First-principles data

free-standing (101) slab of tetragonal (P42/nmc) HfO2 with 6 cation layers, bare slab, In-doped in the central layers, 2 Hf replaced and 1 O removed per 45 Å² cell, indexed to a 3.6 × 3.6 × 5.2 Å cell by LDA on r²SCAN+rVV10 geometries (remark: not checked against measurements; the doped film is only metastable) => solution energy (taking up bixbyite In2O3 and giving off monoclinic HfO2) 0.959 eV per In, absolute value of the change in the vacuum potential jump on dopant incorporation 0.58 eV